Computed values

compound  symmetry  case  theory  remark  result
ScAlB2N4  P1  P1 order with 56% unlike pairs  DFT-LDA  doubtful: it includes the strain energy of another functional's geometry  formation energy -1.57 eV per atom
ordered Hf₀.₂₅Zr₀.₇₅  Pmmm  -  PET-OMat-S (machine-learned potential)  without LO-TO splitting  highest optical phonon frequency at Γ 168 cm^-1
Bi₃Sb₃Se₂STe₆  -  nanosheet, uniaxially strained in-plane by +4.5%, normal to a shortest lattice vector, remaining dimensions unchanged  GGA-PBE  -  ⟨dNN⟩ 2.923 Å; vertical distance between the top and bottom atoms 7.258 Å; minimum first-shell distance around S 2.514 Å; first-shell S bond distance (max.) 2.897 Å
ordered Zn₀.₅Cd₀.₅  Fd-3m  -  GGA-PBEsol  -  volumetric mass density 8.131 g/cm^3; ⟨dNN⟩ 2.868 Å; lattice constant a 6.623 Å; average distance from the Zn site to its 8 nearest neighbors 2.868 Å
YInAlP3  I4mm  -  GGA-PBE  -  density of states at the Fermi level 0.395 states/eV per atom
Ag₄VO₄  I-4  -0.5% biaxial strain parallel to (100)  PET-OMat-S (machine-learned potential)  -  strain energy 0.197 meV atom⁻¹; ⟨σ∥⟩ (tension positive) -0.430 GPa
WMo3SeTe7  Pm  +2.4% biaxial strain in the (001) plane, other dimensions held  r2SCAN+D3(BJ)  -  ⟨dNN⟩ 2.722 Å; minimum first-shell distance around Te 2.702 Å; first-shell Te bond distance (max.) 2.857 Å
B₅P₃Sb₂  R3m  -  r²SCAN  -  average volume per atom 14.2 Å³/atom